DFT results

| formula | case | theory | remark | result |
|---|---|---|---|---|
| InGaZnO4 quenched into the amorphous state at 270 K ps⁻¹ | H atom (neighbours In at 1.88 Å (which has 5 O), Ga at 2.08 Å (3 O), In at 2.32 Å (3 O); nearest O at 2.72 and 2.74 Å) at an O vacancy holding one H (charge 0; as H on metal; the missing O was bonded to 2 In and 1 Ga; nearest metals In at 2.0 Å, In at 2.1 Å, Ga at 2.2 Å, Ga at 3.4 Å and In at 3.5 Å) | DFT (r2SCAN) | a learned potential made the glass; the structure isn't a minimum in HSE06; this form is never the stable one in HSE06 | s-orbital spin population in the atom's PAW sphere 0.047 electrons |
| amorphous InGaZnO_x (In/Ga/Zn molar ratio 5/1/3) | In atom (neighbours O at 2.10, 2.10, 2.11, 2.16 and 2.45 Å; nearest metal In at 3.09 Å; 4.9 Å from the defect) at an O vacancy holding one H (charge 0; as H on metal; the missing O was bonded to 1 Ga and 2 Zn; nearest metals Zn at 1.6 Å, Zn at 2.0 Å, Ga at 2.3 Å, In at 3.1 Å and Ga at 3.4 Å) | LAK on r²SCAN geometries | a learned potential made the glass; it may ionize in a larger cell; this form is never the stable one in HSE06 | s-orbital spin population in the atom's PAW sphere 0.005 electrons; α minus β p-electron population in the atom's PAW sphere 0.003 electrons; l = 2 spin population in the atom's PAW augmentation sphere 0.004 electrons |
| amorphous InGaZnO_x (In/Ga/Zn molar ratio 1/4/1) | O atom (neighbours Ga at 1.87 Å (which has 4 O), Ga at 1.92 Å (4 O), In at 2.19 Å (5 O); 2.87 Å from the defect) at an O vacancy (charge +1; the missing O was bonded to 3 Ga; nearest metals Ga at 1.8 Å, Ga at 2.1 Å, Ga at 3.0 Å, Zn at 3.1 Å and Ga at 3.5 Å) | LAK on r²SCAN geometries | a learned potential made the glass; this form is never the stable one in HSE06 | s-orbital spin population in the atom's PAW sphere 0.007 electrons; α minus β p-electron population in the atom's PAW sphere 0.037 electrons |
| amorphous In-Ga-Zn oxide (In:Ga:Zn = 3:2:1) | In atom (neighbours O at 2.08, 2.10, 2.15, 2.15 and 2.18 Å; nearest metal Ga at 3.05 Å; 4.96 Å from the defect) at an O vacancy holding one H (charge 0; as H on metal; the missing O was bonded to 1 In, 1 Ga and 2 Zn; nearest metals Zn at 1.9 Å, Ga at 1.9 Å, Zn at 2.4 Å, In at 2.4 Å and Ga at 2.6 Å) | DFT (r2SCAN) | a learned potential made the glass; this form is never the stable one in HSE06 | s-orbital spin population in the atom's PAW sphere 0.001 electrons; α minus β p-electron population in the atom's PAW sphere 0.001 electrons; l = 2 spin population in the atom's PAW augmentation sphere 0.001 electrons |
| amorphous In-Ga-O with In:Ga = 1:2 | In atom (neighbours O at 2.09, 2.10, 2.18, 2.26 and 2.27 Å; nearest metal Ga at 3.04 Å; 3.14 Å from the defect) at an O vacancy (charge +1; the missing O was bonded to 3 Ga; nearest metals Ga at 1.6 Å, Ga at 1.8 Å, Ga at 2.1 Å, In at 3.1 Å and Ga at 3.6 Å) | DFT (r2SCAN) | a learned potential made the glass; it may ionize in a larger cell; this form is never the stable one in HSE06 | s-orbital spin population in the atom's PAW sphere 0.004 electrons; α minus β p-electron population in the atom's PAW sphere 0.001 electrons; l = 2 spin population in the atom's PAW augmentation sphere 0.001 electrons |
| amorphous Ga-Zn-O with Ga:Zn = 2:1 | O atom (neighbours Ga at 1.83 Å (which has 4 O), Ga at 1.86 Å (3 O), Zn at 2.09 Å (5 O); 3.73 Å from the defect) at an O vacancy holding one H (charge 0; as H on metal; the missing O was bonded to 2 Ga and 1 Zn; nearest metals Ga at 1.8 Å, Ga at 2.0 Å, Zn at 2.4 Å, Ga at 3.6 Å and Ga at 3.6 Å) | LAK on r²SCAN geometries | a learned potential made the glass; it may ionize in a larger cell; this form is never the stable one in HSE06 | s-orbital spin population in the atom's PAW sphere 0.009 electrons; α minus β p-electron population in the atom's PAW sphere 0.060 electrons |
| amorphous InGaZnO_x (In/Ga/Zn molar ratio 1/1/2) | O atom (neighbours Zn at 2.15 Å (which has 4 O), In at 2.15 Å (6 O), In at 2.17 Å (6 O), In at 2.18 Å (4 O); 3.43 Å from the defect) at an O vacancy holding one H (charge 0; as H on metal; the missing O was bonded to 3 In and 1 Zn; nearest metals Zn at 1.9 Å, In at 2.0 Å, In at 2.3 Å, In at 2.6 Å and Zn at 3.7 Å) | LAK on r²SCAN geometries | a learned potential made the glass; it may ionize in a larger cell; this form is never the stable one in HSE06 | s-orbital spin population in the atom's PAW sphere 0.007 electrons; α minus β p-electron population in the atom's PAW sphere 0.053 electrons |
| amorphous Ga-Zn-O with Ga:Zn = 5:1 | O atom (neighbours Ga at 1.80 Å (which has 3 O), Ga at 1.91 Å (5 O), Ga at 1.95 Å (5 O); 3.27 Å from the defect) at an O vacancy holding one H (charge 0; as H on metal; the missing O was bonded to 2 Ga and 1 Zn; nearest metals Ga at 1.6 Å, Ga at 1.9 Å, Zn at 2.3 Å, Ga at 3.0 Å and Ga at 3.3 Å) | DFT (r2SCAN) | a learned potential made the glass; this form is never the stable one in HSE06 | s-orbital spin population in the atom's PAW sphere 0.005 electrons; α minus β p-electron population in the atom's PAW sphere 0.049 electrons |
| amorphous In-Zn-O with In:Zn = 2:1 | O atom (neighbours In at 2.09 Å (which has 4 O), In at 2.15 Å (5 O), In at 2.20 Å (4 O); 2.6 Å from the defect) at an O vacancy with one H 2.6 Å away (charge 0; as H on metal; the missing O was bonded to 3 In and 1 Zn; the metals nearest to the vacant site are In at 1.8 Å, Zn at 1.9 Å, In at 2.2 Å, In at 2.7 Å and In at 3.4 Å) | DFT (r2SCAN) | a learned potential made the glass; the structure isn't a minimum in HSE06; it may ionize in a larger cell; this form is never the stable one in HSE06 | s-orbital spin population in the atom's PAW sphere 0.004 electrons; α minus β p-electron population in the atom's PAW sphere 0.048 electrons |
| amorphous In-Ga-Zn oxide (In:Ga:Zn = 2:1:1) | O atom (neighbours Zn at 1.94 Å (which has 4 O), In at 2.06 Å (2 O), In at 2.10 Å (6 O); 3.34 Å from the defect) at an O vacancy holding one H (charge 0; as H on metal; the missing O was bonded to 1 In, 1 Ga and 1 Zn; nearest metals Ga at 1.7 Å, Zn at 1.9 Å, In at 2.5 Å, In at 3.7 Å and In at 3.9 Å) | LAK on r²SCAN geometries | a learned potential made the glass; it may ionize in a larger cell; this form is never the stable one in HSE06 | s-orbital spin population in the atom's PAW sphere 0.006 electrons; α minus β p-electron population in the atom's PAW sphere 0.060 electrons |
| amorphous In-Ga oxide (In:Ga = 3:1) | H atom (neighbours Ga at 1.54 Å (which has 3 O); nearest O at 2.27 and 2.75 Å) at an O vacancy holding one H (charge 0; as H on metal; the missing O was bonded to 2 In and 1 Ga; nearest metals In at 2.0 Å, Ga at 2.2 Å, Ga at 2.9 Å, In at 3.3 Å and In at 3.6 Å) | HSE06 on r²SCAN geometries | a learned potential made the glass; it may ionize in a larger cell; this form is never the stable one in HSE06 | s-orbital spin population in the atom's PAW sphere 0.008 electrons |
| amorphous Ga-Zn-O with Ga:Zn = 1:1 | Ga atom (neighbours O at 1.84, 1.84 and 1.87 Å; nearest metal Ga at 3.02 Å; 2.84 Å from the defect) with the most spin in its sphere at an O vacancy holding one H (charge 0; as H on metal; the missing O was bonded to 2 Ga and 2 Zn; nearest metals Zn at 1.8 Å, Ga at 2.1 Å, Zn at 2.6 Å, Ga at 2.8 Å and Zn at 3.1 Å) | DFT (r2SCAN) | a learned potential made the glass; it may ionize in a larger cell; this form is never the stable one in HSE06 | s-orbital spin population in the atom's PAW sphere 0.121 electrons; α minus β p-electron population in the atom's PAW sphere 0.085 electrons; l = 2 spin population in the atom's PAW augmentation sphere 0.002 electrons |
| amorphous In-Zn oxide (In:Zn = 1:5) | In atom (neighbours O at 2.12, 2.12, 2.21, 2.22, 2.30 and 2.33 Å; nearest metal Zn at 2.97 Å; 4.78 Å from the defect) at an O vacancy with one H 2.1 Å away (charge 0; as H on metal; the missing O was bonded to 4 Zn; the metals nearest to the vacant site are Zn at 1.9 Å, Zn at 2.0 Å, Zn at 2.1 Å, Zn at 2.4 Å and Zn at 2.7 Å) | DFT (r2SCAN) | a learned potential made the glass; it may ionize in a larger cell; this form is never the stable one in HSE06 | s-orbital spin population in the atom's PAW sphere 0.005 electrons; α minus β p-electron population in the atom's PAW sphere 0.000 electrons; l = 2 spin population in the atom's PAW augmentation sphere 0.000 electrons |
| amorphous Ga-Zn-O with Ga:Zn = 1:2 | H atom (neighbours Ga at 1.60 Å (which has 3 O), Zn at 1.82 Å (3 O); nearest O at 2.64 and 2.66 Å) at an O vacancy holding one H (charge 0; as H on metal; the missing O was bonded to 2 Ga and 1 Zn; nearest metals Zn at 1.6 Å, Ga at 2.0 Å, Ga at 2.6 Å, Ga at 3.2 Å and Zn at 3.2 Å) | HSE06 on r²SCAN geometries | a learned potential made the glass; it may ionize in a larger cell; this form is never the stable one in HSE06 | s-orbital spin population in the atom's PAW sphere 0.001 electrons |
| amorphous InGaZnO_x (In/Ga/Zn molar ratio 3/1/2) | O atom (neighbours Ga at 1.86 Å (which has 4 O), Ga at 1.88 Å (4 O), Ga at 1.89 Å (3 O); 3.09 Å from the defect) at an O vacancy with one H 3.6 Å away (charge 0; as H on metal; the missing O was bonded to 3 In and 1 Ga; the metals nearest to the vacant site are Zn at 1.7 Å, Ga at 1.8 Å, In at 2.5 Å, Zn at 2.9 Å and Zn at 3.5 Å) | HSE06 on r²SCAN geometries | a learned potential made the glass; this form is never the stable one in HSE06 | s-orbital spin population in the atom's PAW sphere 0.007 electrons; α minus β p-electron population in the atom's PAW sphere 0.042 electrons |
| amorphous InGaZnO_x (In/Ga/Zn molar ratio 2/3/1) | In atom (neighbours O at 2.11, 2.12, 2.14, 2.17 and 2.28 Å; nearest metal Ga at 3.11 Å; 4.2 Å from the defect) at an O vacancy with one H 2.3 Å away (charge 0; as H on metal; the missing O was bonded to 2 In and 1 Ga; the metals nearest to the vacant site are Ga at 1.7 Å, In at 1.8 Å, In at 2.5 Å, Ga at 2.9 Å and Zn at 3.1 Å) | DFT (r2SCAN) | a learned potential made the glass; this form is never the stable one in HSE06 | s-orbital spin population in the atom's PAW sphere 0.002 electrons; α minus β p-electron population in the atom's PAW sphere 0.002 electrons; l = 2 spin population in the atom's PAW augmentation sphere 0.000 electrons |